Within HSE06 hybrid DFT, a lithium dopant on an aluminum site (Li_Al) in wurtzite AlN (space group P63mc, hexagonal) (charge -1, spin 1/2, about C3v symmetry, nucleus: N with 3 Al at 1.82 to 1.85 Å and 1 Li at 1.95 Å, 3.34 Å from the atom with the most spin, mean of 3 alike) is found to have a ¹⁴N principal hyperfine coupling constant (smallest in magnitude) of 0.88 MHz, a ¹⁴N HFC principal value A_ii (second largest in magnitude) of 0.88 MHz, a principal ¹⁴N hyperfine coupling constant of largest magnitude of 6.36 MHz and a core-polarization correction to the ¹⁴N Fermi-contact hyperfine coupling of -1.68 MHz. B on Ga's site next to Sc on Ga's site in wurtzite GaN (space group P63mc) (charge +1, spin 1/2, about Cs symmetry, nucleus: N with 4 Ga at 1.93 to 1.96 Å, 2.98 Å from the atom with the most spin, mean of 2 alike) was studied in HSE06 hybrid DFT, where its ¹⁴N principal hyperfine coupling constant (smallest in magnitude) equals 1.33 MHz, its ¹⁴N HFC principal value A_ii (second largest in magnitude) equals 1.34 MHz, its principal ¹⁴N hyperfine coupling constant of largest magnitude equals 9.15 MHz and its core-polarization correction to the ¹⁴N Fermi-contact hyperfine coupling equals -2.53 MHz. N on O's site next to Sc on Hf's site in monoclinic HfO2 (space group P21/c) (charge -1, spin 1/2, on the O site with 4 Hf at a mean 2.20 Å, about C1 symmetry, nucleus: N with 3 Hf at 2.13 to 2.19 Å and 1 Sc at 2.53 Å, part of the defect and with the most spin) was studied in HSE06 hybrid DFT (remark: this charge is never the stable one), where its ¹⁴N principal hyperfine coupling constant (smallest in magnitude) equals -19.4 MHz, its ¹⁴N HFC principal value A_ii (second largest in magnitude) equals -19.9 MHz, its principal ¹⁴N hyperfine coupling constant of largest magnitude equals 87.5 MHz and its core-polarization correction to the ¹⁴N Fermi-contact hyperfine coupling equals -36.1 MHz. The complex formed by an aluminum dopant on a silicon site and an aluminum dopant on a silicon site (Al_Si–Al_Si) in sinoite (Si2N2O) (charge 0, spin 1, about C1 symmetry, nucleus: N with 1 Si at 1.73 Å and 2 Al at 1.86 to 1.87 Å, with the most spin) was studied in HSE06 hybrid DFT, where its ¹⁴N principal hyperfine coupling constant (smallest in magnitude) equals -6.87 MHz, its ¹⁴N HFC principal value A_ii (second largest in magnitude) equals -7.52 MHz, its principal ¹⁴N hyperfine coupling constant of largest magnitude equals 49.7 MHz and its core-polarization correction to the ¹⁴N Fermi-contact hyperfine coupling equals -18.9 MHz. Within HSE06 hybrid DFT, the complex formed by antisite silicon on the nitrogen sublattice and a germanium dopant on a silicon site (Si_N–Ge_Si) in β-Si3N4 (charge +2, spin 1/2, on the N site with 3 Si at a mean 1.74 Å, about Cs symmetry, nucleus: N with 3 Si at 1.72 to 1.74 Å, 3.99 Å from the atom with the most spin, mean of 2 alike) is found to have a ¹⁴N principal hyperfine coupling constant (smallest in magnitude) of 1.06 MHz, a ¹⁴N HFC principal value A_ii (second largest in magnitude) of 1.16 MHz, a principal ¹⁴N hyperfine coupling constant of largest magnitude of 2.90 MHz and a core-polarization correction to the ¹⁴N Fermi-contact hyperfine coupling of -0.49 MHz. N on O's site next to S on O's site in wurtzite ZnO (space group P63mc) (charge 0, spin 1/2, about Cs symmetry, nucleus: N with 4 Zn at 1.97 to 1.98 Å, part of the defect and with the most spin) was studied in HSE06 hybrid DFT, where its ¹⁴N principal hyperfine coupling constant (smallest in magnitude) equals -9.51 MHz, its ¹⁴N HFC principal value A_ii (second largest in magnitude) equals -9.68 MHz, its principal ¹⁴N hyperfine coupling constant of largest magnitude equals 85.9 MHz and its core-polarization correction to the ¹⁴N Fermi-contact hyperfine coupling equals -32.9 MHz.